First-principles data

Task: estimate the r2SCAN+rVV10 result for the reaction Zn-O + H2O → Zn-OH + H-O of one molecule with one Zn-O bond in glassy InGaZnO$_4$ (at one 2.06 Å bond picked as typical, with the attacked Zn bonded to 5 O, and the leaving O to 1 Ga, 1 Zn and 2 In at angles of 95°, 104° and 125° to the bond, in the product) (remark: a learned potential made the glass; other bonds change too; the molecule falls apart with no barrier).
Answer: atoms-in-molecules (AIM) charge on the Zn undergoing attack 1.26 e, Bader charge on the leaving O atom -1.33 e, Bader charge q of the O from the incoming molecule -1.33 e and net atomic charge of the transferred H from Bader analysis 0.65 e